First-principles data

[LDA] AlIn2GaO6 [R3]: CBM effective mass = 0.24 m0
[PBE] goethite (HFeO2), +1.5% [100] uniaxial strain: CBM effective mass = 2.52 m0